First-principles data

Task: estimate the PBEsol result for VMnGa [#107].
Answer: Debye temperature from elastic wave velocities 495.3 K

Q: What does r2SCANh give for Sc substituting for Nb (6-fold site) in NbSeO5 [P1] (1 in 4)?
A: The calculated widest band gap in the vicinity of the Fermi level is 3.740 eV and the calculated energy gap between occupied and unoccupied states is 3.740 eV.

Task: estimate the HSE12 result for the (010) surface of In5As2Sb3 [Cm] (9.0 Å film).
Answer: E_vac − E_CBM 3.64 eV

Task: estimate the r2SCAN result for a neutral Au-site vacancy in Ni3AuO [#221] (35-atom cell).
Answer: mean radial shift ⟨Δr⟩ of the defect's first neighbours (negative if inward) -0.009 Å and greatest distance moved by any host atom 0.036 Å

Q: What does mTASK give for MgS2(001) [#205] (9.1 Å film)?
A: The calculated band gap is 3.70 eV.

Task: estimate the PBEsol result for S incorporated on the P sublattice (site 4 of 5) in ordered NbAs0.125P0.875 [#38] (1 in 14).
Answer: electronic DOS in a window of about ±0.4 eV centered on the Fermi energy 0.281 states/eV per atom

Q: What does r2SCAN+rVV10 give for a 2D form of ordered HfS1.2Se0.8 [#12] (2 layers)?
A: The calculated Eg (direct) is 1.266 eV.

Q: What does r2SCAN give for ZnGeO3 [#62]?
A: The atomic volume is 9.3 Å^3/atom.

Q: What does HSE06 give for W incorporated on the Sn sublattice in RuSn2 [#140] (1 in 16)?
A: The electronic DOS in a window of about ±0.4 eV centered on the Fermi energy is 0.407 states/eV per atom.

Task: estimate the MACE-MPA-0+D3(BJ) (machine-learned potential) result for RbAg2Cl3(010) [#71] (8.2 Å film).
Answer: surface energy per unit area 0.31 J m-2

Q: What does PBEsol give for KPtF6 [R-3m]?
A: The electronic DOS in a window of about ±0.4 eV centered on the Fermi energy is 0.925 states/eV per atom.

Q: What does PBEsol give for RhPd2 [#139]?
A: The electronic DOS in a window of about ±0.4 eV centered on the Fermi energy is 1.641 states/eV per atom, the spin polarisation near the Fermi level is -4.02 % and the largest atomic spin magnetic moment is 0.586 μ_B.

Task: estimate the PBEsol result for the (100) surface of Nb2RhCo2 [P4/mbm] (6.7 Å film) (remark: doubtful).
Answer: electronic DOS in a window of about ±0.2 eV centered on the Fermi energy 1.132 states/eV per atom

Q: What does PBEsol give for Li2MgTiO4 [I-4m2] (remark: doubtful)?
A: The me* is 0.74 m_e.

Task: estimate the HSE06 result for NbIr2Cu(100) [#139] (7.9 Å film) (remark: doubtful: it includes the strain energy of another functional's geometry).
Answer: surface energy per unit area 2.94 J m-2

Task: estimate the r2SCAN result for a neutral native C interstitial in Nb10Si6C [#162] (34-atom cell).
Answer: greatest distance moved by any host atom 0.130 Å

Task: estimate the M11 result for ordered Cd0.75Zn0.25Se [#25].
Answer: calculated widest band gap in the vicinity of the Fermi level 6.176 eV and calculated energy gap between occupied and unoccupied states 6.176 eV

Task: estimate the PET-OMat-S (machine-learned potential) result for Y4RhNi [#15].
Answer: formation energy per atom -0.44 eV atom⁻¹

Task: estimate the r2SCAN+D3(BJ) result for Cr substituting for W (site 1 of 2) in NbW2MoS8 [P1] (1 in 6).
Answer: electronic DOS in a window of about ±0.4 eV centered on the Fermi energy 0.290 states/eV per atom

Q: What does PBEsol give for Sr3Bi2O [#63]?
A: The lowest ω_opt(Γ) (< 0 if imaginary) is 33.84 1/cm.

Q: What does r2SCAN+rVV10 give for a 2D form of MnRhCl6 [#5] (2 layers)?
A: The largest atomic spin magnetic moment is 3.849 μ_B.

Task: estimate the PBEsol+DMFT result for Mn incorporated on the Ir sublattice in CrIr3 [#221] (1 in 24).
Answer: largest screened d-shell local moment in the paramagnetic phase 2.433 μ_B and max. instantaneous d moment 2.974 μ_B

Task: estimate the r2SCAN result for SrCo2Sb2(101) [#139] (8.0 Å film).
Answer: ⟨dNN⟩ 2.631 Å, slab thickness d between the centres of the outermost atoms 7.911 Å and minimum interatomic distance 2.490 Å

Task: estimate the LDA result for the (010) surface of KAsF6 [C2/m] (3.8 Å film) (remark: doubtful: it includes the strain energy of another functional's geometry).
Answer: surface energy per unit area 0.13 J m-2

Task: estimate the r2SCAN result for ordered WSi0.5Ge1.5 [#38].
Answer: average distance between Ge and its 10 nearest neighbours 2.723 Å

Task: estimate the HSE06 result for Te incorporated on the Sb sublattice in Ga5AlP4Sb2 [#25] (1 in 8) (remark: doubtful: it includes the strain energy of another functional's geometry).
Answer: ΔE_sub 0.54 eV

Task: estimate the PBEsol result for Ag incorporated on the Li sublattice in LiMnO2 [#70] (1 in 8).
Answer: ΔE_sub 4.74 eV

Task: estimate the HSE06 result for Si incorporated on the P sublattice in SrTiP2O8 [#15] (1 in 8).
Answer: ΔE_sub 1.72 eV

Q: What does r2SCAN give for RuCoAl2 [#123]?
A: The electronic DOS in a window of about ±0.4 eV centered on the Fermi energy is 0.589 states/eV per atom.

Q: What does PBEsol give for ordered Ru2Si2.25Ge0.75 [#5] (remark: doubtful: the cells may differ in a second way, such as a distortion that only some of them made, so their differences needn't come from the stated change)?
A: The formation energy per atom is -0.57 eV atom⁻¹.

Q: What does HISS give for Mg2V2O7(110) [#12] (5.0 Å film)?
A: The ionization potential is 9.32 eV.

Q: What does GAM give for ZrPdGe [#62]?
A: The atomic volume is 17.3 Å^3/atom.